Task: estimate the PBEsol result for W$_6$PtGa (Pm$\bar{3}$, no. 200).
Answer: energy of formation -0.02 eV per atom

Q: What does LDA give for GaPOS$_3$ (P1, no. 1) (remark: doubtful: it includes the strain energy of another functional's geometry)?
A: The energy of formation is -0.94 eV per atom.

Q: What does rSCAN give for Hf$_2$Br$_5$Cl (Amm2, no. 38) (remark: doubtful: it includes the strain energy of another functional's geometry)?
A: The energy of formation is -1.70 eV per atom.

Q: What does HSE06 give for Hf$_5$BN$_4$ (I4/m, no. 87)?
A: The energy of formation is -1.62 eV per atom.

Q: What does PBEsol give for TiRu$_3$B (Pm$\bar{3}$m, no. 221)?
A: The energy of formation is -0.30 eV per atom.

Task: estimate the LDA result for Ra$_2$Fe$_4$AsP$_3$ (Amm2, no. 38).
Answer: energy of formation -0.84 eV per atom

Task: estimate the AM05 result for Mg$_4$RhNi (I422, no. 97) (remark: doubtful: it includes the strain energy of another functional's geometry).
Answer: energy of formation -0.19 eV per atom

Task: estimate the r²SCAN result for Ta$_5$C$_2$Ge$_2$Sn (R3m, no. 160).
Answer: energy of formation 0.25 eV per atom

Q: What does r2SCAN+rVV10 give for Sb$_4$TeSe$_5$ (Cm, no. 8) (remark: doubtful: it includes the strain energy of another functional's geometry)?
A: The energy of formation is -0.25 eV per atom.

Q: What does TM give for Cd$_2$SnPbPSb$_3$ (P1, no. 1)?
A: The energy of formation is 0.12 eV per atom.

Q: What does rVV10 give for As$_2$SnSe$_5$ (P1, no. 1)?
A: The energy of formation is -0.10 eV per atom.

Q: What does WC give for Ba$_3$InO$_5$ (I4/mcm, no. 140) (remark: doubtful: it includes the strain energy of another functional's geometry)?
A: The energy of formation is -2.27 eV per atom.